Computed values

| compound | space group | case | functional | remark | result | experiment |
|---|---|---|---|---|---|---|
| Co₃AuN | Pm3̄m | neutral Au monovacancy (V(Au)), 35 atoms per supercell | HISS | - | net spin magnetization integrated over the cell 38.67 Bohr magnetons; maximum local spin moment 1.904 Bohr magnetons | - |
| CoPtNi2 | I4/mmm | (100) surface, 5.4 Å film | DFT-PBEsol | - | magnetic moment per atom 0.94 μB/atom | - |
| Sc₄Al₃N₇ | R3m | substitutional C impurity at the N site (C(N)) (site 2 of 7), 4.76% C doping | hybrid DFT (HSE06) | - | calculated width of the largest electronic gap close to E_F 1.048 eV; calculated energy gap between occupied and unoccupied states 0.000 eV | - |
| MnCo₄In | F4̄3m | - | hybrid DFT (HSE06) | - | density of states N(E) averaged over approximately E_F ± 0.4 eV 0.287 states/eV per atom; spin polarisation of the electronic states near the Fermi level -18.82 %; maximum local spin moment 4.116 Bohr magnetons | - |
| Bi6S11I | C2/m | close pair | MS-PBEl | - | calculated width of the largest electronic gap close to E_F 1.551 eV; calculated energy gap between occupied and unoccupied states 1.551 eV | - |
| Ca₂IrRh₃ | R3̄m | - | hybrid DFT (HSE06) | - | density of states N(E) averaged over approximately E_F ± 0.4 eV 0.525 states/eV per atom | - |
| ZrNb₅Au₂ | P4̄m2 | - | revTPSS | doubtful: it includes the strain energy of another functional's geometry | formation enthalpy -0.14 eV/atom | - |
| NiAlCu₃ | Cm | - | DFT (r2SCAN) | - | density of states N(E) averaged over approximately E_F ± 0.4 eV 0.449 states/eV per atom | - |
| Hf₃Cu₄Ge₂ | P6̄2m | - | DFT-PBEsol | - | density of states N(E) averaged over approximately E_F ± 0.4 eV 0.334 states/eV per atom | - |
| CoNiCu₂ | R3m | (112̄0) facet, 5.0-Å-thick slab | DFT (LDA) | - | magnetic moment per atom 0.58 μB/atom | - |
| CaBiO₃ | C2/c | neutral Bi monovacancy (V(Bi)) (site 1 of 2), 40-site supercell, all Δμ = 0 relative to the elemental phases | DFT-PBEsol | - | defect formation enthalpy ΔH_f 5.26 eV | - |
| YSi₂TaO₈ | I4̄m2 | - | DFT-PBEsol | - | static dielectric constant 12.5 | - |
| Ta₄Ir₄Al₇Pb | Fmm2 | near pair | MS-B86bl | doubtful: it includes the strain energy of another functional's geometry | pair interaction energy (negative = attractive) -0.193 eV | - |
| zircon-type lutetium orthovanadate | I4₁/amd | substitutional Er impurity at the Lu site (Er(Lu)), site fraction 1/6 | DFT-PBEsol | - | unit-cell edge length a 7.019 Å; unit-cell parameter c 6.180 Å; average bond length at the dopant site (8 nearest neighbors) 2.332 Å; volumetric strain based on volume per atom 0.421 % | - |
| Ru₇Co₃ | P6̄m2 | substitutional Mn impurity at the Co site (Mn(Co)) (site 1 of 2), 16.7% Mn doping | PBEsol+DMFT | - | maximum long-time d-shell magnetic moment in the paramagnetic phase 0.583 Bohr magnetons; maximum instantaneous local moment of a d shell 2.235 Bohr magnetons | - |
| Rh₅CuAl₆ | Immm | - | rev-vdW-DF2 | doubtful: it includes the strain energy of another functional's geometry | formation enthalpy -0.81 eV/atom | - |
| K₂NaI₃ | Immm | (100) facet, 4.8-Å-thick slab | DFT (r2SCAN) | - | calculated E_g^dir 4.598 eV | - |
| V2Ir3Al | P4/mmm | - | r2SCAN+SOC | - | density of states N(E) averaged over approximately E_F ± 0.4 eV 0.752 states/eV per atom | - |
| Ge2BiSb3Te8 | Cm | neutral Sb interstitial, 42-atom cell, from the pure elements | DFT (LDA) | doubtful: it includes the strain energy of another functional's geometry | defect formation enthalpy ΔH_f 1.28 eV | - |
| LuCd | - | film, in (110) orientation,, approximately 13 Å thick | DFT-PBEsol | - | work function Φ 3.90 eV | - |
| calcium pyroniobate | Fd3̄m | substitutional In impurity at the Ca site (In(Ca)), site fraction 1/8 | hybrid DFT (HSE06) | - | calculated width of the largest electronic gap close to E_F 3.307 eV; calculated energy gap between occupied and unoccupied states 0.000 eV | undoped Ca2Nb2O7 (phase not stated): band gap 4.3 eV (powder) |
| MgMo2O5 | Cmcm | - | r2SCAN+D3(BJ)-ATM | doubtful: the cell's symmetry or starting geometry may have kept it from a lower structure | density of states N(E) averaged over approximately E_F ± 0.4 eV 0.455 states/eV per atom | - |
| Pd₇AgSe₂ | I4/mmm | - | DFT (r2SCAN) | - | unit-cell edge length a 4.025 Å; unit-cell parameter c 20.64 Å | - |
| In₂Ga₂AlAs₅ | I4̄m2 | (100) facet, 8.2-Å-thick slab | hybrid DFT (HSE06) | - | electron affinity 3.78 eV | - |
| Ca₂CuGe₂ | C2/m | - | DFT-PBEsol | - | lowest optical phonon frequency at Γ (imaginary shown as negative) 82.44 cm⁻¹ | - |
| MgYAlGe₂ | P3m1 | - | DFT (LDA) | - | density of states N(E) averaged over approximately E_F ± 0.2 eV 0.174 states/eV per atom | - |
| Y₂Pt₂Bi | P4/mbm | (100) facet, 11.8-Å-thick slab | r2SCAN+SOC | doubtful: it includes the strain energy of another functional's geometry | surface energy σ 1.21 J m-2 | - |
| La₂CuAl₃ | P6₃/mmc | neutral Al self-interstitial (Alᵢ), 36 atoms per supercell | DFT (r2SCAN) | - | displacement d_max of the most displaced host atom 1.543 Å | - |
| Y2CF2 | P-3m1 | (11-20) surface, 10.9 Å film | MS1 | doubtful: it includes the strain energy of another functional's geometry | surface energy σ 1.48 J m-2 | - |
| NiRhF₆ | R3̄ | - | DFT (r2SCAN) | - | maximum local spin moment 1.806 Bohr magnetons | - |
| BaYCu₂Ge₂ | P3̄m1 | neutral antisite Cu on the Ge sublattice (Cu(Ge)), 24-site supercell, all Δμ = 0 relative to the elemental phases | DFT (r2SCAN) | - | defect formation enthalpy ΔH_f 1.56 eV | - |
| CdSiPAs | Cc | substitutional Hg impurity at the Cd site (Hg(Cd)), site fraction 1/8 | HSE12s | - | calculated width of the largest electronic gap close to E_F 1.785 eV; calculated energy gap between occupied and unoccupied states 1.785 eV | - |